Calculated properties

[r²SCAN on HSE06 geometries] monoclinic HfO2, nearest-neighbor Ti_Hf–Si_Hf pair, charge -1, spin 1/2, about C1 symmetry, nucleus: O with 1 Si at 1.65 Å, 1 Ti at 2.02 Å and 1 Hf at 2.08 Å, 2.02 Å from the atom with the most spin: ¹⁷O quadrupolar coupling constant CQ = 1.81 MHz, local spin population from Voronoi analysis = 0.005 electrons
[r²SCAN+rVV10] substrate-free ZrO2 film 6 cation layers thick, cut parallel to the (-111) plane of the monoclinic P21/c crystal, unpassivated, 1 Ce on Zr sites per 44 Å² surface cell, dopants in the subsurface cation layer (remark: not checked against measurements): solution energy per cerium atom from fluorite CeO2, releasing monoclinic ZrO2 = 0.814 eV per Ce, ΔE_vac(doped) − ΔE_vac(undoped) with ΔE_vac taken as dopant-side face minus far face = -0.02 eV
[r²SCAN+rVV10] uncovered Co(0001) surface, reaction AlHMe2 → AlMe2* + H* (dissociative adsorption), A = 0.84 nm² per surface cell (remark: not checked against measurements): reaction energy from separated reactants to product = -2.44 eV, reaction energy at the most stable site found, from separated reactants to product = -2.51 eV
[r²SCAN+rVV10] a shorted capacitor of wurtzite Ga0.67Sc0.33N (0001) between C-ended TiC(111) electrodes, 8 cation planes thick, ordered alloy with zigzag chains of the rarer cation, rock-salt TiC strained to fit the film, single domain, planes counted from the interface that the polarization points away from (remark: not checked against measurements; the electrode is strained by up to 6.3%; an electrode reconstructed; an interface reacted): average Bader charge of the cations in cation plane 7 = 1.69 e, average Bader charge of the cations in cation plane 8 = 1.65 e
[hybrid DFT (HSE06)] bixbyite In2O3, nearest-neighbor F_i–Ga_In pair, charge 0, spin 1/2, on the In site with 6 O at a mean 2.18 Å, about C1 symmetry, nucleus: In with 6 O at 2.12 to 2.32 Å, 2.32 Å from the atom with the most spin (remark: the isotropic part lacks core polarization): smallest-magnitude principal component of the indium-115 hyperfine interaction = -48.2 MHz, ¹¹⁵In A-tensor principal component (middle in magnitude) = -48.5 MHz, ¹¹⁵In HFC tensor principal value of greatest magnitude = -54.2 MHz
[hybrid DFT (HSE06)] Si vacancy near the interface of an Al2O3 layer on 4H-SiC(0001), 4H-SiC (0001) (Si face) against Al2O3, interface 1, 0.8 Å deep on the 4H-SiC side, C_3O_1 site (remark: one site in one model; a metastable level; includes a wider rearrangement of the stack; a broken-symmetry spin state; this method missed its lab check): vertical -1-to--2 level measured from the valence band maximum of 4H-SiC = 2.20 eV, Franck-Condon relaxation energy in charge state -2 after the vertical transition from -1 = 0.40 eV, vertical -2-to--1 level measured from the valence band maximum of 4H-SiC = 1.36 eV, Franck-Condon relaxation energy in charge state -1 after the vertical transition from -2 = 0.45 eV, ΔQ (-1/-2) = 1.2 amu^½ Å
[ωB97X-D3(BJ)] gas-phase reaction Pt(CH3)2(CO)2 + HI → Pt(CH3)I(CO)2 + CH4: r(Pt–C) of the reacting bond in the first reactant = 2.09 angstrom, Pt–C Mayer bond order in the first reactant (reacting bond) = 0.88, q(Pt) (Hirshfeld, reactant 1) = 0.27 e, H–I interatomic distance for the bond undergoing reaction in the second reactant = 1.61 angstrom, Mayer bond order of the reacting H-I bond in the second reactant = 0.99
[DFT (r2SCAN)] Ru (P6_3/mmc, no. 194), cleavage along a (0001) plane doped with Ni at Ru sites, Ni coverage 3.95 atoms nm⁻² or 1 per 4 primitive 1×1 cells, no net cell charge, cleavage through a 2.13 Å interlayer gap: decohesion stress at 0.25 Å opening without atomic relaxation = 30.9 GPa, decohesion stress at 0.45 Å opening without atomic relaxation = 37.1 GPa, decohesion stress at 0.52 Å opening without atomic relaxation = 37.4 GPa, decohesion stress at 0.65 Å opening without atomic relaxation = 36.6 GPa, decohesion stress at 0.9 Å opening without atomic relaxation = 32.1 GPa, decohesion stress at 1.4 Å opening without atomic relaxation = 19.9 GPa